{"compound": "hexagonal ZnO (P63mc) with Si substituting for 2.78% of the Zn atoms (1.2×10²¹ cm⁻³)", "system": "regularly spaced neutral dopants, constrained to the pristine r2SCAN cell, no SO coupling", "method": "r2SCAN meta-GGA", "remark": "not checked against measurements", "Fermi level above the conduction band edge [eV]": 1.660}
{"compound": "pair of neutral Rb and Mo atoms in vacuum", "system": "lowest-lying electronic state obtained", "method": "scalar-relativistic r²SCAN", "highest occupied orbital energy (2.4 Å apart) [eV]": -2.97, "highest occupied orbital energy (2.6 Å apart) [eV]": -2.90, "highest occupied orbital energy (2.8 Å apart) [eV]": -2.86, "highest occupied orbital energy (3 Å apart) [eV]": -2.83}
{"compound": "oxidative attack of aqueous H2O2, accompanied by the H3O⁺ ion, on the In–P bond of the In(OH)2(H2O)-PH2 cluster representing InP", "system": "extra explicit H2O: 3, etchant: 1 M and preassociated, oxidation: multistep", "method": "ωB97M-V/SMD//B3LYP-D4", "remark": "this method missed its lab check; probably too high, as this functional overestimates saddles with a long O-O bond; the metal has fewer neighbors than in many solids, so may react far more easily than its film; the metal may hold too few waters; ωB97M-V's barriers on metals are below measured ones", "gas-phase electronic part of the Gibbs energy barrier at 25 °C [kJ/mol]": 182.5, "continuum solvation part of the Gibbs energy barrier at 25 °C [kJ/mol]": -55.7, "zero-point part of the Gibbs energy barrier at 25 °C [kJ/mol]": -10.0, "thermal enthalpy part of the Gibbs energy barrier at 25 °C [kJ/mol]": 0.9, "entropic (-TΔS) part of the Gibbs energy barrier at 25 °C [kJ/mol]": -1.2}
{"compound": "rearranged form of bare C54-TiSi2(001), after adsorbing 11.5 Cl per nm²", "system": "in-plane supercell area: 1.57 nm2", "method": "r²SCAN+rVV10", "remark": "a rebuilt layer, which a real surface needn't reach", "mean Bader charge before the modification (lifted surface Ti bonded to 5 Cl of the added atoms) [e]": 1.18, "mean Bader charge after the modification (lifted surface Ti bonded to 5 Cl of the added atoms) [e]": 1.87, "mean length of the intact back bonds to Si before the modification (lifted surface Ti bonded to 5 Cl of the added atoms) [Å]": 2.591, "mean length of the intact back bonds to Si after the modification (lifted surface Ti bonded to 5 Cl of the added atoms) [Å]": 2.490}
{"compound": "dissociation of adsorbed MoO2Cl2 into adsorbed MoOCl2 and O on Mo(321)", "method": "rev-vdW-DF2", "remark": "this method puts whole depositions too far uphill", "reaction energy (each species adsorbed separately) [eV]": -0.39}
{"compound": "a-InGaZnO4 at a low density of 5.24 g/cm³", "system": "In atom (bonded to 5 O; 3.90 Å from the defect) at an O vacancy holding two H (charge 0; as two H on metals; the missing O was bonded to 2 Ga and 2 Zn; nearest metals Ga at 1.8 Å, Zn at 2.1 Å, Ga at 2.7 Å, Zn at 2.7 Å and Zn at 3.6 Å)", "method": "HSE06 on r²SCAN geometries", "remark": "such values missed their lab check, which had only other elements; a learned potential made the glass; includes a lasting rearrangement of the glass", "quadrupole coupling C_Q of ¹¹⁵In [MHz]": 172}
{"compound": "clean Cu(111)", "system": "RuO4 adsorbed on a full inhibitor layer of ethanethiol (bound by EtSH → C2H5S* + ½ H2; 6.1 per nm²), 1.48 nm² periodic slab model", "method": "transition-state theory on optB88-vdW//r²SCAN+rVV10", "remark": "not checked against measurements; each molecule is taken to wait as the bound ion; the adsorbed precursor is ionized, so this holds only at about one per cell; with estimated vibrations", "Arrhenius activation energy of molecular desorption (250 °C) [eV]": 0.89, "log10 of the rate constant of molecular desorption in s⁻¹ (150 °C)": 4.8, "log10 of the rate constant of molecular desorption in s⁻¹ (250 °C)": 6.9, "log10 of the rate constant of molecular desorption in s⁻¹ (350 °C)": 8.2}
{"compound": "gaseous Ti(SiCl3)Cl3", "system": "name: trichloro(trichlorosilyl)titanium", "method": "ωB97M-V//ωB97X-D3(BJ)", "change in the cation's energy on relaxing from the neutral's geometry (the cation is rearranged) [eV]": -2.53, "change in the anion's energy on relaxing from the neutral's geometry [eV]": -0.65}
{"compound": "the aqueous cleavage of the Si-Si bond of SiHF2-SiH3 (a cluster model of silicon) by HF2⁻", "system": "3 further explicit waters, etchant at 1 mol/L, associative path", "method": "ωB97M-V/C-PCM//B3LYP-D4", "remark": "this method missed its lab check; the change with temperature is unreliable", "log10 of the Eyring rate per bond in s⁻¹ (80 °C, 1 mol/L of etchant)": 1.7}
{"compound": "N dangling bond (backed by two Si) near the interface of Si4O5N2 on Si(001)", "system": "4.6 Å into the amorphous Si4O5N2 from interface 2, total charge 0, reaction: N-H + H′2 → N-H′ + HH′", "method": "HSE06 hybrid DFT", "remark": "one path at one site in one model; not checked against measurements", "energy of the transition state relative to the neutral passivated site alone and H2 in the gas [eV]": 3.26, "energy of the final state relative to the neutral passivated site alone and H2 in the gas [eV]": 0.13}
{"compound": "third transition state in the aqueous cleavage of the B-O bond of B(OH)2-OSi(OH)3 (a cluster model of borosilicate glass) by water (helped by acetic acid)", "system": "3 further explicit waters, etchant at 1 mol/L, associative path; at this point: B-O breaks", "method": "ωB97M-V/SMD//B3LYP-D4", "B-O Wiberg bond order (bond to the leaving group)": 0.39, "intrinsic atomic orbital charge on the central B [e]": 0.90, "intrinsic atomic orbital charge on the leaving O [e]": -0.80}
{"compound": "aqueous ZrF3-OZr(OH)3 + OH⁻ reaction (Zr–O cleavage, ZrO2 cluster model)", "system": "with 3 extra water molecules treated explicitly, 1 mol L⁻¹ etchant, via hydrolysis", "method": "ωB97M-V/C-PCM//B3LYP-D4", "remark": "this method missed its lab check; includes the metal's uptake of water; the metal may hold too few waters; forms with a further bridge, which can be much lower, were left out", "Gibbs energy of the reactant complex relative to the separated reactants (25 °C) [kJ/mol]": -191.1, "Gibbs energy of the transition state relative to the separated reactants (Zr-O breaks, 25 °C) [kJ/mol]": -119.0, "Gibbs energy of the product complex relative to the separated reactants (25 °C) [kJ/mol]": -179.9}